DFT results

crystal  space group  case  method  remark  result
Zn3Al  C2/m  +1% biaxial strain in the (010) plane  HISS  -  lowest optical phonon at the zone centre (negative if imaginary) 80.00 cm⁻¹
TaP  I41md  -  SevenNet-l3i5 (machine-learned potential)  -  volume 15.9 Å³/atom
PdAuTi6  Pm-3, No. 200  -  HSE06 hybrid DFT  -  volume 16.1 Å³/atom
YNaSTe  R3m  -  rSCAN  doubtful: it includes the strain energy of another functional's geometry  energy of formation -1.77 eV/atom